## amorphous SiO2 surface bearing 4.1 OH groups per nm², reaction RuCpEt(CO)2 → Ru(C5H5)Et(CO)* + CO (RuCpEt(CO)2 = dicarbonyl(cyclopentadienyl)(ethyl)ruthenium) at a full inhibitor layer of bis(dimethylamino)dimethylsilane (bound by SiMe2(NMe2)2 + H* → SiC4H12N* + C2H7N; 2.1 per nm²), less one molecule per cell,, 1.45 nm² cell, gas at 10 Pa
transition-state theory on optB88-vdW//r2SCAN+rVV10 results
remark: not checked against measurements; from a constrained structure, not a true saddle; one patch of a glass that a learned potential made; the reference layer relaxed to a lower form; the slab has a lower form; with estimated vibrations
log10 of the first-order rate constant for reaction of the adsorbed species, in s⁻¹, at 250 °C: -11.1

## Si0.5Ge0.5(100), with OH on each dimer's Si and H on its Ge, on alternate sides of the row, reaction Ru(tmm)(CO)3 → Ru(tmm)(CO)2* + CO (Ru(tmm)(CO)3 = tricarbonyl(trimethylenemethane)ruthenium), 1.22 nm² cell, gas at 10 Pa
transition-state theory on rev-vdW-DF2//r2SCAN+rVV10 results
remark: this method missed its lab check on sticking probabilities; one random arrangement of the alloy; with estimated vibrations
log10 of the first-order rate constant for reaction of the adsorbed species, in s⁻¹, at 250 °C: -3.4

## amorphous HfO2 surface bearing 6.7 OH groups per nm², reaction HfI4 → HfI4* (between the inhibitors) at a full inhibitor layer of (dimethylamino)trimethylsilane (bound by SiMe3(NMe2) + H* → SiC3H9* + C2H7N; 2.5 per nm²), less one molecule per cell,, 1.19 nm² cell, gas at 10 Pa
transition-state theory on rev-vdW-DF2//r2SCAN+rVV10 results
remark: not checked against measurements; a higher saddle may lie on the way; a lower path may exist; from a constrained structure, not a true saddle; one patch of a glass that a learned potential made; the top may be a constrained point on the way into the layer; with estimated vibrations
log10 of the first-order rate constant for reaction of the adsorbed species, in s⁻¹, at 250 °C: 5.3

## amorphous Si3N4 film surface with NH2 and NH site densities of 4.3 and 4.3 nm⁻², respectively, reaction N-H* + MoCp2H2 → N-MoH(C5H5)2* + H2 (MoCp2H2 = bis(cyclopentadienyl)dihydridomolybdenum) at a full inhibitor layer of acetic acid (bound by AcOH + NH2* → C2H3O2* + NH3; 4.3 per nm²), less one molecule per cell,, 1.16 nm² cell, gas at 10 Pa
transition-state theory on HSE06-D3(BJ)//r2SCAN+rVV10 results
remark: not checked against measurements; a structure isn't fully relaxed; from a constrained structure, not a true saddle; its edge-sharing tetrahedra may be unusually reactive; one patch of a glass that a learned potential made; the slab has a lower form; with estimated vibrations
log10 of the first-order rate constant for reaction of the adsorbed species, in s⁻¹, at 250 °C: -21.3